DFT results

CuAl₂ (space group I4/mcm, #140), F interstitial migration; r2SCAN meta-GGA (remark: not checked against measurements); 3D migration energy barrier Em without zero-point correction: 1.40 eV; ZPE-corrected migration barrier for 3D diffusion: 1.38 eV
Co (space group Fm-3m), O migration by the interstitial mechanism, ferromagnetic; r2SCAN on rescaled RPBE geometries (remark: the same calculation in RPBE missed its lab check on diffusivities; this functional tends to overestimate metals' moments); 3D migration energy barrier Em without zero-point correction: 1.27 eV; Em for 3D diffusion (incl. RPBE ZPE): 1.26 eV
TaN (space group P6̄m2, #187), H interstitial migration; RPBE on rescaled r2SCAN geometries (remark: not checked against measurements); 3D migration energy barrier Em without zero-point correction: 2.39 eV; activation energy for three-dimensional migration including r2SCAN zero-point energy: 2.38 eV
TiAl (space group P4/mmm), O migration by the interstitial mechanism; r2SCAN+rVV10 on rescaled r2SCAN geometries (remark: not checked against measurements; run without spin, though r2SCAN would give the crystal moments; a lower path may have been missed; reaching this path from the most stable site may cost more); 3D migration energy barrier Em without zero-point correction: 1.37 eV; activation energy for three-dimensional migration including r2SCAN zero-point energy: 1.36 eV
NiSi (space group Pnma, #62), P interstitial migration, in its equilibrium configuration P kicks out a host Ni atom and occupies its site; r2SCAN meta-GGA (remark: not checked against measurements; reaching this path from the most stable site may cost more); 3D migration energy barrier Em without zero-point correction: 1.87 eV; ZPE-corrected migration barrier for 3D diffusion: 1.85 eV
NiAl (space group Pm3̄m, #221), H interstitial migration; r2SCAN meta-GGA (remark: not checked against measurements); 3D migration energy barrier Em without zero-point correction: 0.55 eV; ZPE-corrected migration barrier for 3D diffusion: 0.55 eV
Au (space group Fm3̄m, #225), H interstitial migration; r2SCAN meta-GGA (remark: this method missed its lab check on activation energies); 3D migration energy barrier Em without zero-point correction: 0.17 eV; ZPE-corrected migration barrier for 3D diffusion: 0.14 eV
RuAl (space group Pm-3m), P migration by the interstitial mechanism; PBEsol on rescaled r2SCAN geometries (remark: not checked against measurements); 3D migration energy barrier Em without zero-point correction: 0.32 eV; activation energy for three-dimensional migration including r2SCAN zero-point energy: 0.29 eV